Simulation summary

r2SCAN meta-GGA predicts that As3 S1 Sc4 (Cmmm, orthorhombic) (on the lattice of Sc4As3Se) (remark: without LO-TO splitting) has an ω_max(Γ) of 277 1/cm.